With DFT (r2SCAN), we obtain for a substitutional Au impurity at the Pd site (12-fold site) in AgPd5Si [P4/mmm, No. 123] (1/20 substitution) a substitutional energy of -0.17 eV. With DFT (LDA), we obtain for the (010) facet of Cu2S3SiTeZn [Cm, No. 8] (film thickness 11.3 Å) a conduction band minimum below the vacuum level of 3.84 eV. With MACE-MPA-0 (machine-learned potential), we obtain for a substitutional Bi impurity at the Mg site in orthorhombic magnesium germanium nitride [Pna2_1, No. 33] (1/8 substitution) a substitutional energy of 4.00 eV. Calculations on Cu6Ga2Ta3Ti [Cm, No. 8] with DFT-PBEsol (remark: doubtful: it relaxed to a cell whose proportions differ from the given one's by over 8%) yield a formation energy from the elements of 0.01 eV atom⁻¹. Calculations on the (100) facet of Al4As3InP2 [Imm2, No. 44] (film thickness 6.0 Å) with optB86b-vdW yield an ionization energy of 5.22 eV. With MACE-MPA-0 (machine-learned potential), we obtain for IrMn5 [P-62m, No. 189] a cell volume per atom of 11.6 Å³/atom. Calculations on Ag3Au2In3NiPd6 [Cm, No. 8] with MACE-MPA-0 (machine-learned potential) yield a formation energy from the elements of -0.02 eV atom⁻¹. With DFT (r2SCAN), we obtain for the (100) facet of ordered GaAs0.8Sb0.2 [I-4, No. 82] (film thickness 4.5 Å) (remark: doubtful) a work function of 4.65 eV. With DFT-PBEsol, we obtain for Cd2Hg2MgS5 [I-4m2, No. 119] a lowest ω_opt(Γ) (< 0 if imaginary) of 26.00 1/cm. Calculations on the (100) facet of Be2P4SiSn [I-4, No. 82] (film thickness 5.2 Å) with DFT-PBEsol yield a surface formation energy of 0.97 J m⁻². Calculations on the (11-20) facet of HgS3TeZn3 [P3m1, No. 156] (film thickness 8.0 Å) with DFT (r2SCAN) yield a computed minimum direct band gap of 1.731 eV. With DFT (r2SCAN), we obtain for GeO2SiSr6 [Pmn2_1, No. 31] a cell volume per atom of 25.8 Å³/atom.